Computed values

| crystal | symmetry | case | method | remark | result |
|---|---|---|---|---|---|
| CH₂CHCH₂* → CH₂CCH₂* + H* on Mo(321) | - | - | r²SCAN+rVV10//rev-vdW-DF2 | the same calculation in rev-vdW-DF2 missed its lab check | reaction barrier measured from the adsorbed reactant 0.92 eV |
| InGaZnO₄ in the amorphous phase | - | Zn atom (bonded to 3 O; to 4 O without the defect; 1.76 Å from the defect) at an O vacancy (charge 0; the missing O was bonded to 1 In and 3 Zn; nearest metals Zn at 1.6 Å, Zn at 1.8 Å, In at 1.9 Å, Zn at 2.5 Å and Ga at 3.3 Å) | r2SCAN | not checked against measurements; a learned potential made the glass; with the core hole its sign may differ | initial-state Zn 1s binding energy relative to the average for zinc in the defect-free film 0.58 eV; initial-state Zn 1s core-level shift (CLS) from the same atom's binding energy in the pristine structure 0.63 eV |
| amorphous SiO₂ with 4.1×10¹⁴ OH/cm² | - | reaction O-H* + Hf(NMe2)4 → O-Hf(NMe2)3* + HNMe2 (Hf(NMe2)4 = tetrakis(dimethylamido)hafnium) at a full inhibitor layer of pivalic acid (bound by tBuCOOH + OH* → C5H9O2* + H2O; 2.8 per nm²), 1.45 nm² periodic slab, gas held at 10 Pa | transition-state theory on ωB97M-V//r²SCAN+rVV10 | not checked against measurements; an unconfirmed saddle; one patch of a glass that a learned potential made; the slab has a lower form; with estimated vibrations | Arrhenius parameter E_a for the rate constant from the adsorbed state at 250 °C 0.32 eV; log10 of the surface reaction rate constant relative to the adsorbed state, k in s⁻¹, T = 250 °C 4.7; log10 of the reverse rate constant in s⁻¹ at 250 °C 8.2; log10 of the reaction probability per surface collision at 250 °C -7.4 |
| adsorbate-free (1̄11) face of monoclinic-phase HfO₂ | - | band of the symmetric C-H stretch of CH3 bonded to Si (3 modes per cell) at the reacting site after the step SiMe3(NMe2) → SiMe3* + NMe2*, slab model with a cell area of 1.3 nm² | rev-vdW-DF2 | such values missed their lab check in r2SCAN+rVV10; the product may have lower forms | intensity-weighted centroid of the harmonic frequencies 2929 1/cm |
| gas-phase reaction MgCp(NHtBu) → MgCp + NHtBu | - | - | a collision-limit estimate on PBE0-D3(BJ) | not checked against measurements | upper limit of log10 k∞ (k∞ in s⁻¹) at 200 °C -14.9; upper limit of log10 k∞ (k∞ in s⁻¹) at 300 °C -9.0; upper limit of log10 k∞ (k∞ in s⁻¹) at 400 °C -4.9 |
| Ru(0001)-p(2×2)-O (θ = 1/4, hcp sites) | - | surface Ru atom (bonded to 9 Ru, and to C of the adsorbate; 1.2 Å below the adsorbate-free surface's top heavy atom; one of 2 alike) beside intact adsorbed MgCp2, at a coverage of 0.99/nm² | PBEsol ΔSCF on r²SCAN+rVV10 geometries | its lab check passed, but had no case like this; partly dissociated, with a bond stretched by over 18% | binding energy E_b of the ruthenium 3d5/2 level with respect to the Fermi energy after calibration to one experimental line 279.66 eV; E_B(Ru 3d5/2) − E_B(substrate Ru 3d5/2) -0.33 eV |
| I atom adsorbed on the Ni/Si-terminated (111) surface of NiSi | - | - | r²SCAN+rVV10//rev-vdW-DF2 | the same calculation in rev-vdW-DF2 missed its lab check on binding energies | free energy of adsorption with harmonic vibrational contributions at 200 °C and 10 Pa -1.92 eV; free energy of adsorption with harmonic vibrational contributions at 300 °C and 10 Pa -1.72 eV; free energy of adsorption with harmonic vibrational contributions at 400 °C and 10 Pa -1.51 eV |
| zinc-blende BAs | - | copper incorporated on the boron sublattice | DD-RSH-CAM | this method missed its lab check on levels | PL band width W(300 K) for electron capture by the 0 state 0.25 eV |
| a-Al₂O₃ (7.2 F/nm²) | - | C atom (bonded to H, 2 C and Co; one of 5 alike) of intact adsorbed CoCp(CO)2, at a coverage of 0.90/nm² | r²SCAN ΔSCF on r²SCAN+rVV10 geometries | its lab check passed, but had no case like this; one small patch, and a learned potential made the glass; the surface is metastable, as it has a lower form; a bond of the surface opens | BE(C 1s) relative to E_vac of the surface prior to adsorption (single-line experimental calibration) 291.13 eV |
| cubic GaP | - | interstitial aluminum atom | HSE06 | - | shortest Al–P separation, defect charge +3 2.35 Å; shortest Al–P separation, defect charge -1 2.31 Å |
| 3C-SiC | F-43m | Ru on Si's site, neutral, 1e20 defects/cm³ | HSE06 (partly with r²SCAN force constants) + T-matrix and Boltzmann transport | the same calculation in r2SCAN missed its lab check; from a small supercell, whose images affect the defect strongly | mode-averaged phonon-defect scattering rate at ν = 2 THz 0.73 ns⁻¹; mode-averaged phonon-defect scattering rate at ν = 3 THz 8.2 ns⁻¹; mode-averaged phonon-defect scattering rate at ν = 4 THz 200 ns⁻¹; mode-averaged phonon-defect scattering rate at ν = 6 THz 94 ns⁻¹; mode-averaged phonon-defect scattering rate at ν = 8 THz 69 ns⁻¹; mode-averaged phonon-defect scattering rate at ν = 12 THz 72 ns⁻¹ |
| β-Si₃N₄(0001) with a mixed termination of 6.0 NH₂ nm⁻² and 6.0 NH nm⁻² | - | etch step (*N)SnF3 + HCl(g) → *NH + SnClF3(g) (HCl breaking the last Sn-N back bond; once the site has reacted with 2 HF; Sn in place of the reacting Si atom; the site also has a dative bond to *NH; the site also has a dative bond to *NH2), lateral cell size: 1.50 nm² | r²SCAN+rVV10 | not checked against measurements | ΔE_ads prior to reaction (< 0 when bound) -0.58 eV; E(separated products) − E(separated reactants) 0.87 eV; adsorbed product complex energy with respect to the isolated reactants -1.24 eV; desorption energy of the gas-phase product 2.11 eV |